[PBEsol on HSE06 geometries] alpha-quartz germanium dioxide, boron incorporated on the germanium sublattice, charge +1, spin 1, about C1 symmetry, nucleus: Ge with 4 O at 1.72 to 1.83 Å, 4.13 Å from the atom with the most spin (remark: a lower, rearranged state exists): quadrupole coupling eQVzz/h of ⁷³Ge = -30.7 MHz, net spin on the atom (in its Voronoi cell) = -0.005 electrons